Simulation summary

Calculations on Mo6PbSe4S4 (space group P-1) (+1% biaxial strain in the (001) plane) with GFN1-xTB (tight binding) (remark: doubtful: the average over energy may be far from the value at the Fermi level itself, and can even change the other way) yield a density of states within about 0.4 eV of the Fermi level of 0.629 states/eV per atom.

Calculations on CdI2-type FeI$_2$ with rev-vdW-DF2 yield a density of 5.639 g/cm³, a mean distance to the nearest neighbour of 2.803 Å, a lattice constant a of 3.961 Å, a lattice constant c of 6.710 Å and a mean distance from the I site to its 3 nearest neighbours of 2.803 Å. When it is measured, the density is 5.31 g/cm³ (given as specific gravity) and a = 4.04, c = 6.74 Å (CdI2 type).

With LDA, we obtain for monoclinic WO$_3$ (space group P2$_1$/c) (remark: doubtful) an electron effective mass of 0.71 m_e.

With r2SCAN, we obtain for rock-salt KF (under an applied pressure of 2.5 GPa) (remark: doubtful) a hole mass (harmonic mean over directions) of 2.683 m_e.

Calculations on cubic AlCr$_4$CuTe$_8$ (space group F$\bar{4}$3m) (uniaxial strain ∥ [110]: -2.4%) with MACE-MPA-0 (machine-learned potential) yield a volume of 26.3 Å³/atom.

With WC, we obtain for a two-dimensional (2D) nanosheet of WSSe (uniaxial Δa/a$_0$ = +2%, with a the shortest lattice vector) an electron effective mass of 0.29 m_e.

Calculations on NaHSn2O5 (space group Cm) with SevenNet-0 (machine-learned potential) yield a shear modulus (Hill average) of 23.58 GPa, a Young's modulus (Hill average) of 61.63 GPa, a Poisson's ratio (Hill average) of 0.307, a longitudinal speed of sound in a polycrystal of 4.294 km/s, a transverse speed of sound in a polycrystal of 2.267 km/s and an elastic Debye temperature of 315.1 K.

Calculations on orthorhombic ordered Ta$_{0.5}$Nb$_{0.5}$As (space group Imm2) (ε$_{biax}$ = +1.6% in the (100) plane) with MACE-MPA-0+D3(BJ) (machine-learned potential) yield an energy relative to the unstrained cell of 8.653 meV/atom and a mean in-plane stress, positive in tension of 4.973 GPa.